| formula | symmetry | case | experiment | functional | remark | result |
|---|---|---|---|---|---|---|
| Hf2NbO8Ti | Pmm2 | - | - | HISS | - | D(E) averaged from about 0.4 eV below to about 0.4 eV above E_F 0.090 states/eV per atom |
| Cr7Se8 | C2/m | - | - | PBEsol | - | D(E) averaged from about 0.4 eV below to about 0.4 eV above E_F 0.608 states/eV per atom; DOS spin polarization near E_F 7.31 %; largest on-site spin moment 3.073 μB |
| Cu2MgS4Sb | I-42m | Au_Cu center, substituted fraction x = 1/8 | - | r2SCAN | doubtful: the average over energy may be far from the value at the Fermi level itself, and can even change the other way | D(E) averaged from about 0.4 eV below to about 0.4 eV above E_F 0.305 states/eV per atom |
| Al3Cu2Ir2Ni | Cmm2 | N_i[0] center, 32 atoms/cell | - | LDA | - | D(E) averaged from about 0.4 eV below to about 0.4 eV above E_F 0.503 states/eV per atom |
| Al2Ti | Cmmm | Mn_Ti center, substituted fraction x = 1/12 | - | r2SCAN | - | D(E) averaged from about 0.4 eV below to about 0.4 eV above E_F 0.449 states/eV per atom; DOS spin polarization near E_F 0.03 %; total spin magnetic moment of the cell 3.063 μB; largest on-site spin moment 3.377 μB |
| Ga2SnSr5 | Fmmm | V_Sn[0] center, 32 atoms/cell | - | r2SCAN+SOC | - | D(E) averaged from about 0.4 eV below to about 0.4 eV above E_F 0.819 states/eV per atom |
| EuInZn | Imm2 | - | - | PBEsol | - | D(E) averaged from about 0.4 eV below to about 0.4 eV above E_F 2.440 states/eV per atom; DOS spin polarization near E_F 80.24 %; largest on-site spin moment 6.812 μB; mixing energy relative to EuIn2 and EuZn2 in the Imma structure -16.52 meV/atom |
| Al3Pt2Y | P-3m1 | Sn_Al center, substituted fraction x = 1/27 | - | r2SCAN | - | D(E) averaged from about 0.4 eV below to about 0.4 eV above E_F 0.347 states/eV per atom |
| Al4Cu3La2Pt | P-4m2 | - | - | r2SCAN | - | D(E) averaged from about 0.4 eV below to about 0.4 eV above E_F 0.604 states/eV per atom |
| Pt2Sc3Sn3 | P31m | Sc_i[0] center, 24 atoms/cell | - | BEEF-vdW | - | D(E) averaged from about 0.4 eV below to about 0.4 eV above E_F 0.517 states/eV per atom |
| AlTe2Y6 | P-62m | Te_i[0] center, 27 atoms/cell | - | HSE06 | - | D(E) averaged from about 0.4 eV below to about 0.4 eV above E_F 0.673 states/eV per atom |
| Pt5RhTa6 | Immm | V_Ta[0] center (next to 7 Pt, 1 Rh and 4 Ta), 36 atoms/cell | - | PBEsol | - | D(E) averaged from about 0.4 eV below to about 0.4 eV above E_F 0.647 states/eV per atom |
| MgRh3B | Amm2 | neutral B interstitial, 30-atom cell | - | MS-PBEl | - | D(E) averaged from about 0.4 eV below to about 0.4 eV above E_F 0.569 states/eV per atom |
| BiSeY | P4/nmm | S_Se center, 25% S-doped | - | HSE06 | doubtful: the k-mesh, or the interpolation on it, may be too coarse | D(E) averaged from about 0.4 eV below to about 0.4 eV above E_F 0.056 states/eV per atom |
| NbO4V | P-421m | - | - | PBEsol | - | D(E) averaged from about 0.4 eV below to about 0.4 eV above E_F 0.380 states/eV per atom; DOS spin polarization near E_F 77.43 %; largest on-site spin moment 1.613 μB |
| AlBaPdSi2 | I-4m2 | K_Ba center, substituted fraction x = 1/5 | - | r2SCAN | - | D(E) averaged from about 0.4 eV below to about 0.4 eV above E_F 0.275 states/eV per atom |
| Mn2PAs | Pmn21 | neutral As vacancy, 32-atom cell | - | PBEsol | - | D(E) averaged from about 0.4 eV below to about 0.4 eV above E_F 0.650 states/eV per atom; DOS spin polarization near E_F -28.32 %; total spin magnetic moment of the cell 26.61 μB; largest on-site spin moment 2.482 μB |
| Ge8Ni3Pd2Ru3 | Pm | Ru_i[0] center, 32 atoms/cell | - | r2SCAN | - | D(E) averaged from about 0.4 eV below to about 0.4 eV above E_F 0.351 states/eV per atom |
| Hf2MoS8Sn | C2/m | Sn_Hf[0] center, 24 atoms/cell | - | vdW-DF-cx | - | D(E) averaged from about 0.4 eV below to about 0.4 eV above E_F 0.382 states/eV per atom |
| Al4Co2TaTi | P4mm | V_Ti[0] center, 32 atoms/cell | - | r2SCAN | - | D(E) averaged from about 0.4 eV below to about 0.4 eV above E_F 0.660 states/eV per atom |
| rocksalt uranium arsenide | - | - | ordered moment 1.9 μB (NaCl type, for U, type f1 magnetic phase, neutron diffraction) | WC | - | D(E) averaged from about 0.4 eV below to about 0.4 eV above E_F 2.793 states/eV per atom; DOS spin polarization near E_F 70.70 %; largest on-site spin moment 1.910 μB |
| AgBi6Pt | R-3 | - | - | PBEsol | doubtful | D(E) averaged from about 0.4 eV below to about 0.4 eV above E_F 0.467 states/eV per atom |
| AuBr4K2 | P4/mmm | - | - | HSE06 | - | D(E) averaged from about 0.4 eV below to about 0.4 eV above E_F 0.291 states/eV per atom |
| C2Sc3 | P-3m1 | V_C[0] center, 35 atoms/cell | - | PBEsol | - | D(E) averaged from about 0.4 eV below to about 0.4 eV above E_F 0.524 states/eV per atom |
| AsPSbY3 | C2/m | - | - | PBEsol | - | D(E) averaged from about 0.4 eV below to about 0.4 eV above E_F 0.167 states/eV per atom; mixing energy relative to Y3PSb2 and Y3PAs2 in the P-3m1 structure 22.72 meV/atom |
| Al3Cu2Sr | Cmcm | Sn_Al center (7-fold site), substituted fraction x = 1/12 | - | r2SCAN+SOC | - | D(E) averaged from about 0.4 eV below to about 0.4 eV above E_F 0.208 states/eV per atom |
| AlCu5Ni6 | Immm | - | - | WC | - | D(E) averaged from about 0.4 eV below to about 0.4 eV above E_F 1.102 states/eV per atom |
| Ge2Ru2Sc | I4/mmm | - | - | HSE06 | - | D(E) averaged from about 0.4 eV below to about 0.4 eV above E_F 0.370 states/eV per atom |
| C8Ta5Zr3 | C2/m | - | - | r2SCAN | - | D(E) averaged from about 0.4 eV below to about 0.4 eV above E_F 0.261 states/eV per atom |
| MoPt3 | P4/mmm | - | - | HSE06 | - | D(E) averaged from about 0.4 eV below to about 0.4 eV above E_F 0.625 states/eV per atom |
| Ca2Pd6Sn | P-3 | V_Pd[0] center, 27 atoms/cell | - | HSE06 | - | D(E) averaged from about 0.4 eV below to about 0.4 eV above E_F 0.276 states/eV per atom |
| NPtV3 | Pm-3m | C_N center, substituted fraction x = 1/7 | - | rMS-RPBEl | - | D(E) averaged from about 0.4 eV below to about 0.4 eV above E_F 0.890 states/eV per atom |